Calculated properties

Crystal & Space group & System & Functional & Result \\
\hline
PbYIn$_{9}$HfB$_{12}$O$_{36}$ & P3 & - & r2SCAN meta-GGA & magnetic moment 0.00 μB/atom \\
Na4Zn3Se5 & Pnma & - & r2SCAN meta-GGA & density ρ 4.19 g/cm³; decomposition energy (negative if stable) -6 meV/atom; crystal binding energy relative to isolated atoms 2.86 eV atom⁻¹ \\
BaB$_{2}$C$_{2}$ & P4/mbm & - & DFT (PBEsol) & magnetic moment 0.00 μB/atom \\
TcTa$_{3}$ThY$_{11}$O$_{28}$ & P2 & - & r2SCAN meta-GGA & theoretical E$_{g}$ 2.30 eV \\
Cr$_{22}$VReO$_{72}$ (chromium vanadium rhenium oxide) & Pm & - & r2SCAN+rVV10 & density ρ 3.19 g/cm³; decomposition energy (negative if stable) 59 meV/atom; crystal binding energy relative to isolated atoms 4.80 eV atom⁻¹ \\
La$_{3}$SbN$_{2}$ & Cmcm & (010) slab & r2SCAN meta-GGA & γ$_{surf}$ 0.42 J/m^2 \\
Cs2Ni3PdTe4 & C222 & - & r2SCAN meta-GGA & enthalpy of formation -0.49 eV atom⁻¹ \\
MnAl2Si & P63/mmc & (10-10) surface & r2SCAN meta-GGA & r²SCAN adsorption energy of H -0.22 eV; r²SCAN adsorption energy of N -0.82 eV; difference in adsorption energies (H minus N) at the r²SCAN level 0.60 eV \\
Re$_{3}$WON$_{7}$H$_{4}$ & Pm & - & r2SCAN meta-GGA & enthalpy of formation -0.47 eV atom⁻¹ \\
Zn$_{2}$Na$_{2}$TeO$_{6}$ & C222$_{1}$ & - & r2SCAN meta-GGA & volume 12.1 Å3/atom \\
Hf$_{5}$Al$_{2}$C$_{3}$ (hafnium aluminum carbide) & R$\bar{3}$m & (0001) slab & r2SCAN meta-GGA & γ$_{surf}$ 2.07 J/m^2 \\
UB2C & R-3m & - & r2SCAN meta-GGA & density ρ 10.00 g/cm³; decomposition energy (negative if stable) 4 meV/atom; crystal binding energy relative to isolated atoms 6.86 eV atom⁻¹; density of states at the Fermi energy 0.27 per eV per atom \\
SrCaF4 & P4/mmm & - & r2SCAN meta-GGA & density ρ 3.81 g/cm³; decomposition energy (negative if stable) 16 meV/atom; crystal binding energy relative to isolated atoms 5.46 eV atom⁻¹ \\
intermetallic Pd$_{11}$Ag$_{24}$Bi & Cm & - & r2SCAN meta-GGA & density ρ 10.95 g/cm³; decomposition energy (negative if stable) 34 meV/atom; crystal binding energy relative to isolated atoms 3.29 eV atom⁻¹; density of states at the Fermi energy 0.27 per eV per atom \\
WSi$_{2}$N$_{4}$ & P$\bar{6}$m2 & - & r2SCANh & volume 10.5 Å3/atom \\
ZnBeS2 & Pmn21 & - & r2SCAN meta-GGA & volume 16.9 Å3/atom \\